Computed values

When hexagonal intermetallic SrRh4Ga6 (P-6m2, #187) is calculated with DFT (PBEsol), the electronic DOS in a window of about ±0.4 eV centered on the Fermi energy is 0.428 states/eV per atom. We ran r2SCAN+SOC on the (100) surface plane of monoclinic intermetallic Pd4CuSn (C2/m, #12) (9.0 Å film) and found that its work function Φ is 4.82 eV. When the (10-11) surface of BaMg2P2O8 (P-3) (8.0 Å film) is calculated with HISS, the valence band maximum below the vacuum level is 8.05 eV. When monoclinic HfTiSe3Te (Pm, #6) is calculated with DFT (r2SCAN) (remark: doubtful: it includes the strain energy of another functional's geometry), the enthalpy of formation is -1.28 eV/atom. We ran DFT (PBEsol) on the neutral Rb vacancy (VRb) in monoclinic rubidium potassium gold antimonide RbK3Au2Sb2 (Pm, #6) (32-atom cell) (remark: doubtful) and found that its total spin moment per cell is 0.142 μB and its highest spin magnetic moment among all atomic sites is 0.009 μB. We ran DFT (LDA) on the (101) surface plane of tetragonal rubidium calcium chloride RbCaCl3 (P4/mbm, #127) (8.7 Å film) and found that its valence band maximum below the vacuum level is 7.22 eV. We ran hybrid DFT (HSE06) on the (110) surface plane of tetragonal intermetallic Pd5Ag4Zn (P4/mmm, #123) (6.0 Å film) and found that its work function Φ is 4.72 eV. When trigonal intermetallic Zr10ZnCdPb6 (P-31m, #162) is calculated with HSE12s, the electronic DOS in a window of about ±0.4 eV centered on the Fermi energy is 0.625 states/eV per atom. We ran DFT (PBEsol) on tetragonal intermetallic Ru2PtCuAl2 (P4/mmm, #123) and found that its enthalpy of formation is -0.41 eV/atom. When orthorhombic iron cobalt nickel boride Fe3Co4NiB4 (Cmm2, #35) is calculated with HSEsol, the electronic DOS in a window of about ±0.4 eV centered on the Fermi energy is 0.231 states/eV per atom, the spin polarization around the Fermi energy is -7.52 % and the highest spin magnetic moment among all atomic sites is 2.925 μB. We ran rVV10 on 4Ha-TaSe2 and found that its enthalpy of formation is -0.73 eV/atom. We ran DFT (r2SCAN) on the (110) surface plane of tetragonal intermetallic Co3CuAl2 (P4mm, #99) (5.9 Å film) and found that its surface energy is 1.75 J/m^2. We ran DFT (r2SCAN) on the neutral Cu vacancy (VCu) (13-fold site) in tetragonal intermetallic Au4Cu3 (I4/mmm, #139) (35-atom cell) and found that its electronic DOS in a window of about ±0.4 eV centered on the Fermi energy is 0.288 states/eV per atom. When the neutral Cs vacancy (VCs) in cubic cesium tantalum bromide Cs2TaBr6 (Fm-3m, #225) (36-atom cell) is calculated with hybrid DFT (HSE06), the electronic DOS in a window of about ±0.4 eV centered on the Fermi energy is 0.723 states/eV per atom. We ran r2SCAN+D3(BJ) on monoclinic W3Mo2S6Se4 (Cm, #8) (remark: doubtful) and found that its CBM effective mass is 0.64 m0. We ran r2SCAN+D3(BJ) on a two-dimensional (2D) nanosheet of triclinic ZrS2I2 (P-1, #2) (1 layer) and found that its valence band maximum below the vacuum level is 6.35 eV. When a Si atom occupying a P lattice site (SiP) in tetragonal Cu3PSe4 (I-42m, #121) (1 in 4) is calculated with PET-MAD-S 1.6+D3(BJ) (machine-learned potential), the ΔE_sub is -1.36 eV. When a Be atom occupying a B lattice site (BeB) in tetragonal AgBGeO4 (I-4, #82) (1 in 4) is calculated with DFT (PBEsol), the total spin moment per cell is 1 μB and the highest spin magnetic moment among all atomic sites is 0.143 μB. When the (110) surface of PtSi2 (Pnnm) (12.3 Å film) is calculated with TM, the electronic DOS in a window of about ±0.2 eV centered on the Fermi energy is 0.292 states/eV per atom. When N substituting for O (site 2 of 2) in LuH2O2Cl (Pnma) (12.5% N) is calculated with DFT (r2SCAN) (remark: doubtful: two programs disagree under PBEsol), the highest spin magnetic moment among all atomic sites is 0.254 μB. We ran DFT (PBEsol) on monoclinic intermetallic AlMo6 (C2/m, #12) and found that its volume per atom is 15.2 Å³/atom. We ran DFT (LDA) on a thin film exposing the (0001) face of hafnium selenide Hf2Se (about 12 Å thick, with Sn for the outermost Hf) and found that its electronic DOS in a window of about ±0.2 eV centered on the Fermi energy is 0.451 states/eV per atom. When a Pd atom occupying a Rh lattice site (PdRh) in tetragonal intermetallic RhIn2 (P4/mmm, #123) (1 in 8) is calculated with DFT (r2SCAN), the lattice parameter a is 4.607 Å, the c-axis lattice parameter is 3.004 Å, the average bond length at the dopant site (10 nearest neighbors) is 2.813 Å and the relative change in volume per atom is 0.522 %. When a neutral Re-on-W antisite in W2ReO9 (Cmmm) (24-atom cell) is calculated with AM05, the electronic DOS in a window of about ±0.4 eV centered on the Fermi energy is 0.264 states/eV per atom.